Computed values

Q: What does r²SCAN give for a (0001) slab of Ta2WCo9 (thickness ≈ 12 Å, indexed as {111} in the underlying cubic cell, Ir substituted for the outermost Co)?
A: The density of states within about 0.2 eV of the Fermi level is 0.736 states/eV per atom.